First-principles data

PBEsol gives orthorhombic Al2MnGe (space group Cmcm, #63) ((010) plane strained biaxially by -1.5%) a magnetic moment of 0.15 μB/atom.
r2SCAN predicts that orthorhombic BiVLuO (space group Pmma, #51) has a magnetic moment of 0.00 μB/atom.
SOGGA gives tetragonal Ni6PtSn (space group P4/mmm, #123) a magnetic moment of 0.24 μB/atom.
r2SCAN predicts that orthorhombic PdFeB2 (space group Imma, #74) (ferromagnetic) has a magnetic moment of 0.26 μB/atom.
PBEsol predicts that orthorhombic Pd5Ni5Fe2 (space group Pmm2, #25) (Pmm2-ordered, unlike-pair fraction 67%) has a magnetic moment of 0.93 μB/atom.
PBEsol gives orthorhombic NiCoRuTa (space group Pmmm, #47) a magnetic moment of 0.20 μB/atom.
r2SCAN predicts that tetragonal NiPd3Fe4 (space group I4/mmm, #139) (biaxially strained by +1.6% in the (001) plane, cell otherwise fixed) has a magnetic moment of 1.75 μB/atom.
HSE03 predicts that tetragonal CoFeNi2 (space group I-4m2, #119) has a magnetic moment of 1.59 μB/atom.